- Pd₄PbSb₃ (Imm2), (001) surface plane: r²SCAN surface formation energy 0.8 J/m^2
- Ga4AsP3 (P-43m), (110) surface: r²SCAN surface formation energy 0.9 J/m^2
- Sc4P3Te (P63/mmc), (20-23) surface: r²SCAN surface formation energy 1.2 J/m^2
- Ti₂VPd (Fm3̄m), (110) surface plane: r²SCAN surface formation energy 2.0 J/m^2
- Hf3ZrO (Cm), (001) surface: r²SCAN surface formation energy 1.8 J/m^2
- Ti₂NiAl₃ (P6₃/mmc), (101̄0) surface plane: r²SCAN surface formation energy 1.8 J/m^2
- Cd₂GeS₄ (I4̄2m), (100) surface plane: r²SCAN surface formation energy 0.4 J/m^2
- RbCdAuS₂ (Pcca), (100) surface plane: r²SCAN surface formation energy 0.3 J/m^2
- Cu₂SBr (I4̄2d), (102) surface plane: r²SCAN+rVV10 surface formation energy 0.5 J/m^2
- Ba₃MgSb₂O₉ (P6₃/mmc), (101̄1) surface plane: r²SCAN (remark: perhaps lowered by a distortion) surface formation energy 1.2 J/m^2
- NiRhBe₂ (Fm3̄m), (331) surface plane, no spin: r²SCAN surface formation energy 2.9 J/m^2
- MnFe₁₄Al (Cmmm), (001) surface plane: r²SCAN surface formation energy 2.2 J/m^2
- La₇Cu₁₆InO₃₂ (C2), (101̄) surface plane: r²SCAN surface formation energy 1.2 J/m^2
- Sr₄Hf₃GeO₁₂ (P1̄), (010) surface plane: r²SCAN surface formation energy 1.4 J/m^2
- Ni4Si5 (P63/mmc), (10-11) surface, no spin: r²SCAN surface formation energy 1.6 J/m^2
- AgZr15O32 (P1), (31-1) surface: r²SCAN surface formation energy 1.2 J/m^2